DFT results

DD-RSH-CAM run on 2H-WS2 (P63/mmc), Au on W's site finished: off-center distance of the Au dopant, charge state +1 = 0.55 Å